## gaseous TiCl(NH2)2, name: diamidochlorotitanium
B2GP-PLYP-D3(BJ)//ωB97X-D3(BJ) results
remark: not checked against measurements; a ground state's spin is unsure
AEA: 0.48 eV
anion vertical detachment energy: 0.93 eV